DFT-r2SCAN gives Ge_Ga-H complex near the a-HfO2/a-InGaZnO4 interface (in the amorphous InGaZnO4, 2.9 Å away from interface 1) (remark: one site in one model; not checked against measurements) an E_reaction (passivation, H2 reservoir) at EF = E_midgap of amorphous InGaZnO4, negative for exothermic of -1.34 eV. DFT-HSE06 predicts that near-interfacial V_O defect containing 2 added H atoms, a-Al2O3 on a-SiO2 (in the amorphous Al2O3, 2.6 Å away from interface 1) (remark: one site in one model; a nearby site is lower; a lower state of another sort isn't counted; a lower structure may be missing; the passivant doesn't stay bonded at the defect; includes a wider rearrangement of the stack; not checked against measurements) has an E_reaction (passivation, H2 reservoir) at EF = E_midgap of amorphous Al2O3, negative for exothermic of -1.17 eV.